SbBiTeSe2 in Cm by HSE06+D3(BJ) (remark: doubtful: it includes the strain energy of another functional's geometry) -> heat of formation -0.25 eV atom⁻¹
SrO<sub>2</sub> in C2/c, monoclinic, -1.5% biaxial strain in the (001) plane by HSE -> calculated E<sub>g</sub>^dir 5.453 eV